- a-Ti30Si45N25, quenched from the liquid, stationary atoms: PBEsol + Kubo-Greenwood (remark: the same calculation in r2SCAN missed its lab check on glasses; glasses richer in Si come out far too low; quenched so fast that a real film may be bonded otherwise; a learned potential made the glass) residual resistivity 209 μΩ cm
- amorphous Ti45B30N25, melt-quenched, atoms at rest: PBEsol + Kubo-Greenwood (remark: the same calculation in r2SCAN missed its lab check on glasses; some light atoms bonded to each other; a learned potential made the glass) residual resistivity 222 μΩ cm
- a-Ta30Si45C25, quenched from the liquid, stationary atoms: PBEsol + Kubo-Greenwood (remark: the same calculation in r2SCAN missed its lab check on glasses; glasses richer in Si come out far too low; some light atoms bonded to each other; not fully relaxed; a learned potential made the glass) residual resistivity 196 μΩ cm
- cubic Ni3Al (trinickel aluminide) in Pm-3m, No. 221, Al lattice sites left vacant at random, defects on 12.0 out of 100 sites in the crystal or 48% of aluminum positions, ferromagnetic start, no atomic motion, orientational average, majority and minority spins conducting in parallel: r²SCAN + Kubo-Greenwood on PBEsol geometries (remark: spin mixing could raise it; any ferromagnetism of this host is weak, and may not be real; the lattice partly rebuilt itself on relaxing; a cell changed shape, which a film might not allow; this functional tends to overestimate metals' moments) residual resistivity 46.0 μΩ cm, residual resistivity per defect concentration 3.8 μΩ cm per % of sites
- cubic Al3Sc (scandium trialuminide) in Pm-3m, No. 221, F atoms randomly occupying interstitial sites, 2.9 defects per 100 lattice sites, static lattice, directionally averaged: LDA + Kubo-Greenwood on PBEsol geometries (remark: not checked against measurements; the interstitials may not be on their most stable site) residual resistivity 36.2 μΩ cm, residual resistivity per defect concentration 13 μΩ cm per % of sites
- amorphous Co65W35, melt-quenched, begun with parallel moments, atoms at rest, two spin channels in parallel: LDA + Kubo-Greenwood on PBEsol geometries (remark: the same calculation in PBEsol missed its lab check on glasses; spin mixing could raise it; not fully relaxed; a learned potential made the glass) residual resistivity 117 μΩ cm
- cubic Ta (tantalum) in Im-3m, No. 229, random substitution of tantalum by germanium, 12.0 defects per 100 lattice sites, static lattice, directionally averaged: r²SCAN + Kubo-Greenwood on PBEsol geometries residual resistivity 70.4 μΩ cm, residual resistivity per defect concentration 5.9 μΩ cm per % of sites
- orthorhombic NiSi (nickel monosilicide) in Pnma, No. 62, random substitution of nickel by tungsten, 24% of Ni sites, equivalent to 12.0 per 100 total lattice sites, no thermal vibrations, isotropic average: LDA + Kubo-Greenwood on PBEsol geometries (remark: a cell changed shape, which a film might not allow) residual resistivity 199 μΩ cm, residual resistivity per defect concentration 17 μΩ cm per % of sites
- cubic CoAl (cobalt aluminide) in Pm-3m, No. 221, O atoms randomly occupying interstitial sites, 11.8 per 100 host sites, ferromagnetic initial configuration, static lattice, directionally averaged, two-current model: r²SCAN + Kubo-Greenwood on PBEsol geometries (remark: not checked against measurements; spin mixing could raise it; some moments ended antiparallel, which may not be the lowest order; the interstitials may not be on their most stable site; another site could change it twofold or more; not fully relaxed; this functional tends to overestimate metals' moments) residual resistivity 255 μΩ cm, residual resistivity per defect concentration 22 μΩ cm per % of sites
- a-Mo60N15O25, quenched from the liquid, stationary atoms: PBEsol + Kubo-Greenwood (remark: the same calculation in r2SCAN missed its lab check on glasses; a learned potential made the glass) residual resistivity 231 μΩ cm
- cubic Rh (rhodium) in Fm-3m, No. 225, random substitution of rhodium by rhenium, 12.0 defects per 100 lattice sites, static lattice, directionally averaged: LDA + Kubo-Greenwood on PBEsol geometries residual resistivity 19.3 μΩ cm, residual resistivity per defect concentration 1.6 μΩ cm per % of sites
- hexagonal Al3Y in P63/mmc, No. 194, random substitution of yttrium by aluminum, 25% of Y sites, equivalent to 6.2 per 100 total lattice sites, no thermal vibrations, isotropic average: LDA + Kubo-Greenwood on PBEsol geometries (remark: over 15% unsure, as the sampled cells differ) residual resistivity 57.4 μΩ cm, residual resistivity per defect concentration 9.2 μΩ cm per % of sites